compound & symmetry & method & remark & result \\
\hline
Ti3Cu4Si6 & I4/mmm, No. 139 & r²SCAN & - & bare Drude plasma energy 3.11 eV; minimum Drude plasma frequency over polarization directions 2.17 eV; energy of the lowest plasmon mode 18.77 eV; solar absorptance of an opaque sample 43 %; visible transmittance T_vis at a film thickness of 10 nm 20 %; width of the hyperbolic frequency range 0.00 eV \\
CaYAgZn & P4mm, No. 99 & r²SCAN & metallic, and in good metals electrons carry most of the heat & electron thermal conductivity ke at 300 K (WF law) 23 W/(m·K); Pugh ratio (K/G) 1.87; speed of longitudinal sound waves 4.03 km/s; speed of sound (transverse waves) 2.25 km/s; Debye sound velocity vD 2.51 km/s; TD 259 K; minimum lattice contribution to the thermal conductivity 0.57 W/(m·K) \\
Ba3Ag2Au3 & Cmcm, No. 63 & r²SCAN & - & (ρλ)_max (worst transport axis) 43.8 ×10⁻¹⁶ Ω m² \\
TlMnIO6 & P312, No. 149 & r²SCAN & - & Vzz at the Tl nucleus -11.8 ×10²¹ V/m²; ηQ(Tl) 0.00; Vzz at the Mn nucleus 1.35 ×10²¹ V/m²; ηQ(Mn) 0.08; abs(CQ) for Mn 10.7 MHz; highest ν_NQR(Mn) 3.22 MHz \\
Sr3CrSb2O9 & P-3m1 & r2SCAN+U & - & volume per atom 13 A^3/atom \\
Ba5SrTe6 & C2/m, No. 12 & r2SCAN+rVV10 & - & modulus of elasticity in shear 19.2 GPa; elastic modulus (E) 48.2 GPa; negative ratio of transverse to axial strain 0.26; mass density 5.06 g/cm³; B 33.0 GPa; universal anisotropy factor AU 1.5 \\
FeCoIr4 & Cmc21, No. 36 & r²SCAN & - & partial DOS of Fe 3d states at EF per eV and Fe atom 0.67; partial DOS of Co 3d states at EF per eV and Co atom 1.11; partial DOS of Ir 5d states at EF per eV and Ir atom 0.94 \\
rutile MoO2 & P42/mnm & HSE06 & - & largest unsigned sphere-projected magnetic moment among molybdenum sites 1.18 μB \\